Q: What does DFT-r2SCAN give for the lanthanum–tantalum complex (LaZr–TaZr) in m-ZrO₂ (charge 0) (remark: such values missed their lab check, which had only other elements)?
A: The initial-state chemical shift of the zirconium 3d binding energy for one atom 4.5 Å from the centre of the defect, referenced to the perfect lattice is 0.06 eV and the initial-state chemical shift of the zirconium 3d binding energy for one atom 4.7 Å from the centre of the defect, referenced to the perfect lattice is -0.13 eV.

Q: What does DFT-r2SCAN give for the nitrogen–tungsten complex (NO–WHf) in HfZrO₄ (hafnium zirconium oxide) (space group Pc) (polar orthorhombic phase, Hf and Zr in alternate (001) planes, charge +3, on the O site with 2 Hf at 2.04 to 2.13 Å and 1 Zr at 2.17 Å) (remark: such values missed their lab check, which had only other elements)?
A: The initial-state chemical shift of the zirconium 3d binding energy for one atom 3.2 Å from the centre of the defect, referenced to the perfect lattice is 0.30 eV, the initial-state chemical shift of the zirconium 3d binding energy for one atom 3.3 Å from the centre of the defect, referenced to the perfect lattice is 0.58 eV, the initial-state chemical shift of the hafnium 4f binding energy for one atom 3.6 Å from the centre of the defect, referenced to the perfect lattice is 0.50 eV and the initial-state chemical shift of the zirconium 3d binding energy for one atom 3.6 Å from the centre of the defect, referenced to the perfect lattice is 0.66 eV.

Task: estimate the DFT-r2SCAN result for a phosphorus dopant on a silicon site (PSi) in zircon-type ZrSiO₄ (charge -1) (remark: such values missed their lab check, which had only other elements).
Answer: initial-state chemical shift of the zirconium 3d binding energy for one atom 2.9 Å from the centre of the defect, referenced to the perfect lattice -0.18 eV, initial-state chemical shift of the zirconium 3d binding energy for one atom 3.2 Å from the centre of the defect, referenced to the perfect lattice -0.74 eV, initial-state chemical shift of the zirconium 3d binding energy for one atom 3.4 Å from the centre of the defect, referenced to the perfect lattice -0.21 eV, initial-state chemical shift of the zirconium 3d binding energy for one atom 4.1 Å from the centre of the defect, referenced to the perfect lattice -0.99 eV and initial-state chemical shift of the zirconium 3d binding energy for one atom 5.1 Å from the centre of the defect, referenced to the perfect lattice -0.49 eV